monoclinic HfO2, Se substitutional on O (Se(O)), charge +1, spin 1/2, on the O site with 3 Hf at a mean 2.08 Å, about C1 symmetry, nucleus: Hf with 6 O at 2.04 to 2.27 Å and 1 Se at 2.52 Å, 2.52 Å from the atom with the most spin by DFT-HSE06 (remark: this charge is never the stable one; the isotropic part lacks core polarization) -> ¹⁷⁷Hf Fermi contact hyperfine interaction 24.9 MHz, ¹⁷⁷Hf dipolar HFC A_dip (A∥ = A_iso + 2A_dip) 4.90 MHz